Calculated properties

Task: estimate the B3LYP result for a gallium atom occupying an aluminum lattice site (Ga(Al)) in AlAsBiIn [P3m1, #156] (1/9 substitution).
Answer: calculated maximum gap around the Fermi energy 0.734 eV and calculated energy gap between occupied and unoccupied states 0.734 eV

Task: estimate the LDA result for a sheet of WCTe [Cmc21] (2 layers).
Answer: D(E) averaged from about 0.2 eV below to about 0.2 eV above E_F 0.460 states/eV per atom

Q: What does LAK give for a 2D sheet of Sb2Se2Te [R3m, #160] (1 monolayer)?
A: The calculated band gap is 1.09 eV.

Task: estimate the HSE06 result for a neutral vacant tellurium site (Va(Te)) (site 4 of 6) in a sheet of BiSb2ScTe6 (calculated in a cell of 20 atoms) (remark: doubtful).
Answer: ionization potential 4.77 eV

Task: estimate the revTPSS result for rutile stannic oxide(001) [P4_2/mnm, #136] (t_film = 4.8 Å).
Answer: EA 5.55 eV
As measured, SnO2 (P42/mnm) has an electron affinity of 4.8 eV.

Q: What does RPBE give for a neutral vacant lithium site (Va(Li)) (site 1 of 2) in Li3PS2Se2 [C2, #5] (calculated in a cell of 32 atoms)?
A: The total magnetic moment per cell is 0.999 Bohr magnetons and the highest spin moment of any atom is 0.238 Bohr magnetons.

Q: What does LDA give for C4Ge2Si5Sn [P3m1, #156]?
A: The D(E) averaged from about 0.4 eV below to about 0.4 eV above E_F is 0.164 states/eV per atom.

Q: What does PBEsol give for a neutral vacant tellurium site (Va(Te)) in ordered Cd0.5Zn0.5Te [P-4m2, #115] (32-atom supercell, referenced to the pure elements)?
A: The defect formation energy is 2.41 eV.